We ran r2SCAN+rVV10 with HSE06 band edges on fcc Co (110)/γ-Mg2GeO4 (110) (remark: this method failed a lab check: a barrier's change between two metals on one substrate) and found that its φBn is 1.79 eV and its φBp is 3.45 eV.
We ran r2SCAN+rVV10 with HSE06 band edges on Ir (111) bonded to TiO2-terminated cubic perovskite-type SrTiO3 (001) and found that its φBn is 0.52 eV.
We ran r2SCAN+rVV10 with HSE06 band edges on hexagonal YCu5 (10-10)/hexagonal CaIn2P2 (0001) (remark: this method failed a lab check: a barrier's change between two metals on one substrate) and found that its φBn is 0.91 eV and its φBp is 0.23 eV.
We ran r2SCAN+rVV10 with HSE06 band edges on cubic TaIr3 (111)/orthorhombic PbO (100) (remark: this method failed a lab check: a barrier's change between two metals on one substrate) and found that its φBn is 0.48 eV and its φBp is 2.42 eV.
When Ti2Ga on c-BN(110) is calculated with r2SCAN with HSE06 band edges (remark: this method failed its lab check), the φBn is 3.28 eV and the φBp is 2.51 eV.
When As in place of Si at the interface of C54-TiSi2(111) on Si(001) (1.12×10¹⁴ per cm²) is calculated with r2SCAN meta-GGA (remark: an idealized interface; this method failed its lab check), the Schottky barrier height for electrons is 0.35 eV and the p-type Schottky barrier height is 0.43 eV.
We ran r2SCAN with HSE06 band edges on the PtSn/AlGaAs2 (001) contact (remark: this method failed its lab check) and found that its φBn is 1.00 eV and its φBp is 0.74 eV.
We ran r2SCAN+rVV10 with HSE06 band edges on Ca (111) bonded to C (111) (diamond type) and found that its φBn is 3.59 eV.
We ran r2SCAN with HSE06 band edges on the AuCu/diamond (111) contact (remark: this method failed its lab check) and found that its φBn is 3.90 eV and its φBp is 1.39 eV.
When hexagonal WC (10-10)/M-LiTa3O8 (110) is calculated with r2SCAN+rVV10 with HSE06 band edges (remark: this method failed a lab check: a barrier's change between two metals on one substrate), the φBn is 0.23 eV and the φBp is 4.68 eV.
We ran r2SCAN with hybrid band edges on an a-Be0.6Nd0.4O1.2/InP stack (remark: a learned potential made the glass; this method failed its lab check; 4f levels left out) and found that its electron injection barrier is 2.689 eV and its hole injection barrier is 1.997 eV.
When Pd2Ga on 4H-SiC(0001) is calculated with r2SCAN with HSE06 band edges (remark: this method failed its lab check), the φBn is 1.45 eV and the φBp is 1.69 eV.
When Ir (001) bonded to fluorite-type CaF2 (111) is calculated with r2SCAN+rVV10 with HSE06 band edges, the φBn is 4.76 eV.
When LaTe on 4H-SiC(0001) is calculated with r2SCAN with HSE06 band edges (remark: this method failed its lab check), the φBn is 1.34 eV and the φBp is 1.80 eV.
We ran r2SCAN+rVV10 with HSE06 band edges on tetragonal Sn (110)/cubic CrN (100) (remark: this method failed a lab check: a barrier's change between two metals on one substrate) and found that its φBn is 0.71 eV and its φBp is 0.90 eV.
When the TaRu/Si (111) contact is calculated with r2SCAN with HSE06 band edges (remark: this method failed its lab check), the φBn is 0.54 eV and the φBp is 0.58 eV.
We ran r2SCAN with HSE06 band edges on the PdCu3/6H-SiC (000-1) contact (remark: this method failed its lab check) and found that its φBn is 0.86 eV and its φBp is 2.05 eV.
When hexagonal TaSi2 (10-10)/tetragonal AgInS2 (110) is calculated with r2SCAN+rVV10 with HSE06 band edges (remark: this method failed a lab check: a barrier's change between two metals on one substrate), the φBn is 0.12 eV and the φBp is 1.33 eV.
We ran r2SCAN+rVV10 with HSE06 band edges on P-31m Ta2N(0001) on P21/c La2SiO5(010) (remark: this method failed a lab check: a barrier's change between two metals on one substrate) and found that its φBn is 1.94 eV and its φBp is 4.31 eV.
We ran r2SCAN with hybrid band edges on an a-Sn0.9Al0.1O1.95/GaN stack (remark: a learned potential made the glass; this method failed a lab check: barrier for electrons) and found that its electron injection barrier is -0.88 eV.
When amorphous Ca0.8Si0.2O1.03N0.11 on 4H-SiC is calculated with r2SCAN with hybrid band edges (remark: a learned potential made the glass; this method failed a lab check: barrier for electrons), the electron injection barrier is 0.402 eV.
When the Zr3Cu4Si2/ZnTe (001) contact is calculated with r2SCAN with HSE06 band edges (remark: this method failed its lab check), the φBn is 0.99 eV and the φBp is 0.97 eV.
When I41md TaP(103) on P21/m HfS3(001) is calculated with r2SCAN+rVV10 with HSE06 band edges (remark: this method failed a lab check: a barrier's change between two metals on one substrate), the φBn is 0.37 eV and the φBp is 1.56 eV.
We ran r2SCAN with HSE06 band edges on Au2Bi on Si(110) (remark: this method failed its lab check) and found that its φBn is 0.78 eV and its φBp is 0.34 eV.